Simulation summary

Q: What does PBEsol+DMFT give for intermetallic Sc2Fe3Ir (R-3m)?
A: The largest long-lived d-shell local moment in the paramagnetic state is 1.392 Bohr magnetons and the largest unscreened (instantaneous) d-shell local moment is 2.198 Bohr magnetons.

Q: What does PBEsol+DMFT give for a (010)-oriented surface of double perovskite La2ZnRhO6 (8.5 Å thick film)?
A: The largest long-lived d-shell local moment in the paramagnetic state is 0.769 Bohr magnetons and the largest unscreened (instantaneous) d-shell local moment is 1.399 Bohr magnetons.

Q: What does PBEsol+DMFT give for intermetallic TiPt2Al4 (R-3m)?
A: The largest long-lived d-shell local moment in the paramagnetic state is 0.602 Bohr magnetons, the largest unscreened (instantaneous) d-shell local moment is 1.748 Bohr magnetons and the effective mass enhancement is 1.373.

Task: estimate the PBEsol+DMFT result for the Al_Ga defect in intermetallic PtNi5Ga2 (I4/mmm) (1 out of 8).
Answer: largest long-lived d-shell local moment in the paramagnetic state 0.205 Bohr magnetons and largest unscreened (instantaneous) d-shell local moment 1.016 Bohr magnetons